First-principles data

r²SCAN run on Hf2InN [R-3m] finished: lattice parameter a = 3.223 angstrom, lattice constant c = 22.36 angstrom
r²SCAN run on YPd2Al [P63/mmc], Ni substituting for Al, 1 in 8 finished: lattice parameter a = 4.340 angstrom, lattice constant c = 9.116 angstrom, average bond length at the dopant site (6 nearest neighbors) = 2.609 angstrom, lattice volume change on a per-atom basis = -0.674 %
r²SCAN run on Sc2CoAl3 [P6_3/mmc], Ni dopant on a Co site (Ni_Co), 25% Ni finished: lattice parameter a = 5.268 angstrom, lattice constant c = 8.233 angstrom, average bond length at the dopant site (6 nearest neighbors) = 2.560 angstrom, lattice volume change on a per-atom basis = 0.241 %
r²SCAN run on PtAuAgZn [P4mm], Fe substituting for Pt, 1 in 8 finished: lattice parameter a = 2.854 angstrom, lattice constant c = 7.753 angstrom, average bond length at the dopant site (12 nearest neighbors) = 2.760 angstrom, lattice volume change on a per-atom basis = -0.126 %